Calculated properties

gas-phase abstraction Si(CH3)3(N(CH3)2) + O → Si(CH2)(CH3)2(N(CH3)2) + OH; transition-state theory with Eckart tunneling on ωB97M-V//ωB97X-D3(BJ); log10 of the rate constant in cm³ molecule⁻¹ s⁻¹ (100 °C, high-pressure limit): -14.1; log10 of the rate constant in cm³ molecule⁻¹ s⁻¹ (200 °C, high-pressure limit): -13.8; log10 of the rate constant in cm³ molecule⁻¹ s⁻¹ (300 °C, high-pressure limit): -13.5; log10 of the rate constant in cm³ molecule⁻¹ s⁻¹ (400 °C, high-pressure limit): -13.3
amorphous In-Ga-Zn-O (In:Ga:Zn = 5:1:3), O atom (neighbours Zn at 2.00 Å (which has 4 O), In at 2.18 Å (6 O), In at 2.22 Å (6 O), In at 2.25 Å (5 O)), defect-free, melt-quenched sample 5, broadened by 1 eV, energy scale aligned to the experimental peak of ZnO; r2SCAN with half a core hole (remark: not checked against measurements; a learned potential made the glass); peak cross-section of the O K-edge absorption (1st of 2 peaks): 0.83 Mb; peak cross-section of the O K-edge absorption (2nd of 2 peaks): 1.17 Mb
hexagonal 4H-SiC(0001) with one OH per top-layer Si, ordered monolayer of the silanetriol C6H3F5O3Si (O-H* + R-Si(OH)3 → O-Si(OH)2R* + H2O, R = pentafluorophenyl), 2-molecule cell, 4.07 molecules/nm²; rev-vdW-DF2 (remark: this kind of calculation missed its lab check; on the hexagonally stacked one of this polytype's two terraces; such tilts were far too large; the silanes aren't cross-linked); mean tilt of the tails from the surface normal: 17 degrees
clean (100) facet of TiN, ordered monolayer of the phosphonic acid C11H26NO3P (R-PO(OH)2 → RPO3H* + ½ H2, R = 11-aminoundecyl), 2-molecule cell, 3.2 molecules/nm²; optB88-vdW on rev-vdW-DF2 geometries (remark: this kind of calculation missed its lab check; such changes were mostly too negative; noisy by about 0.05 eV); change in work function on coating: -0.32 eV
gallium vacancy near the interface of HfO2 with the (0001) surface of GaN, GaN (0001) Ga-face against HfO2, interface 1, 0.9 Å into GaN, site bonded to 3 N + 1 O; r2SCAN (remark: one site in one model; includes a wider rearrangement of the stack; the same calculation in HSE06 missed its lab check); effective correlation energy U (charge -1): 0.59 eV
ZrO2(001) (monoclinic, clean surface), ordered monolayer of the sulfonic acid C6H6O3S (R-SO3H → RSO3* + H*, R = phenyl, H* on a surface anion), 1-molecule cell, 3.73 molecules/nm²; r2SCAN+rVV10 on rev-vdW-DF2 geometries (remark: not checked against measurements; the surface may rebuild to a lower form; includes a rearrangement of the surface); reaction energy per molecule (from the uncoated surface and the gas, negative if favourable): -3.11 eV
InP, substitutional manganese on the indium site, lowest formation energy configuration for each q; HSE06; transition level above the valence band top at a hydrostatic volume change of -1.5% (0/-1): 0.129 eV; transition level above the valence band top at a hydrostatic volume change of +1.5% (0/-1): 0.115 eV; transition level above the valence band top at -2% biaxial strain in the (001) plane in the most favourable orientation (0/-1): 0.126 eV; transition level above the valence band top at +2% biaxial strain in the (001) plane in the most favourable orientation (0/-1): 0.082 eV; transition level above the valence band top at -1% strain under uniaxial stress along [110] in the most favourable orientation (0/-1): 0.118 eV; transition level above the valence band top at +1% strain under uniaxial stress along [110] in the most favourable orientation (0/-1): 0.110 eV
amorphous Ga-Zn oxide (Ga:Zn = 1:2), O atom (of a hydroxyl; neighbours Ga at 1.87 Å (which has 4 O), Zn at 2.08 Å (4 O), Zn at 2.20 Å (4 O); H at 0.974 Å; 0.97 Å from the defect) at interstitial H (charge +1; as a hydroxyl; nearest metals Zn at 2.5 Å, Ga at 2.5 Å, Zn at 2.6 Å, Zn at 2.9 Å and Zn at 3.1 Å); HSE06 on r2SCAN geometries (remark: such values missed their lab check; a learned potential made the glass); quadrupole coupling C_Q of ¹⁷O: -6.49 MHz; field-gradient asymmetry η: 0.34